Simulation summary

formula	case	functional	remark	result
Pd at the coincidence interface of Cu(111) with N-terminated TiN(111)	substituting on the most compressed Cu site, one solute atom per 0.66 nm², matched at 4:3 surface cells, rotated by 30°, TiN strained by -2.4% and -2.4%	DFT-r2SCAN	not checked against measurements; an idealized interface, with no sites tried inside the TiN	segregation energy ΔE_seg from a bulk Cu substitutional site (negative if bound) 0.46 eV
a shorted capacitor of tetragonal (P4mm) PbTiO3 (001) between Rh-ended RhAl(001) electrodes	17 cation planes thick, ending in TiO2, CsCl-type RhAl strained to fit the film, abrupt single-domain model, planes counted from the interface that the polarization points away from	r2SCAN+rVV10	not checked against measurements; the electrode is strained by up to 7.8%	polar cation–anion off-centring along the film normal in cation layer 1 0.27 Å; polar cation–anion off-centring along the film normal in cation layer 2 0.32 Å; polar cation–anion off-centring along the film normal in cation layer 3 0.28 Å; polar cation–anion off-centring along the film normal in cation layer 4 0.35 Å; polar cation–anion off-centring along the film normal in cation layer 5 0.27 Å; polar cation–anion off-centring along the film normal in cation layer 6 0.35 Å
TaSi₂(101̄2) slab with one W atom substituted at the Ta site 1.2 Å below its Si-terminated surface	-	RPBE on rescaled rev-vdW-DF2 geometries	the same calculation in rev-vdW-DF2 missed its lab check on pure metals	E_f(W_Ta) with respect to solid W and Ta 0.56 eV; solute segregation energy (zero at the corresponding site 4.2 Å deep, negative where this site is more stable) -0.02 eV
gas-phase reaction PdBr → Pd + Br	-	CCSD(T)//PBE0-D3(BJ)	not checked against measurements	BDE at 298 K 234.4 kJ/mol